We ran HSE12s on a (001) surface slab of Ti<sub>2</sub>Co (~10 Å thick ({100} of the parent cubic lattice), outermost Ti replaced by Nb) and found that its calculated band gap is 0.00 eV.
We ran optB86b-vdW on Ge at the N position in Al<sub>3</sub>NP<sub>2</sub> [Imm2, no. 44] (1-in-9 replacement) (remark: doubtful) and found that its net magnetic moment of the simulation cell (spin only) is 0.001 μB and its maximum atom-resolved spin moment is 0.000 μB.
We ran r²SCAN+rVV10 on a two-dimensional crystal of InSbS<sub>4</sub> [P2/m, no. 10] (1L nanosheet) and found that its heat of formation is -0.39 eV/atom.
When a neutral Pd-on-Au antisite defect in Mg<sub>2</sub>PdAu<sub>4</sub>Zn [P4/mmm, no. 123] (32-atom supercell, referenced to the pure elements) is calculated with HSE (remark: doubtful: it includes the strain energy of another functional's geometry), the energy of formation is -0.57 eV.
When hexagonal tricobalt nitride is calculated with r²SCAN, the density of states within about 0.4 eV of the Fermi energy is 0.995 states/eV per atom, the spin polarization near E<sub>F</sub> is -66.58 % and the maximum atom-resolved spin moment is 1.308 μB.
When the (11-20) surface of Hf3RhS6 [R-3] (6.1 Å film) is calculated with HSE, the calculated band gap is 0.00 eV.
We ran vdW-DF2 on the neutral As vacancy (site 3 of 6) in GaAl<sub>6</sub>As<sub>6</sub>Sb [Cm, no. 8] (42-atom supercell, referenced to the pure elements) (remark: doubtful: it includes the strain energy of another functional's geometry) and found that its energy of formation is 3.33 eV.
When a (10-10)-oriented surface of Sc<sub>4</sub>Pd<sub>2</sub>AuGa [R-3m, no. 166] (6.7-Å-thick slab) is calculated with r²SCAN, the surface energy per unit area is 1.42 J/m^2.
We ran GGA-PBEsol on the (100) surface of Sc2ZrAl5 [I4/mmm] (8.2 Å film) and found that its work function Φ is 3.91 eV.
We ran GGA-PBEsol on SrBiO<sub>3</sub> [R-3, no. 148] and found that its bulk modulus B<sub>0</sub> is 108 GPa.
When IrRh<sub>5</sub>Sn<sub>8</sub> [P-1, no. 2] is calculated with r²SCAN, the heat of formation is -0.38 eV/atom.
We ran GGA-PBEsol on the neutral Al vacancy (site 4 of 6) in Ta<sub>2</sub>NbNi<sub>3</sub>Al<sub>6</sub> [Cm, no. 8] (36-atom supercell) and found that its density of states within about 0.4 eV of the Fermi energy is 0.685 states/eV per atom.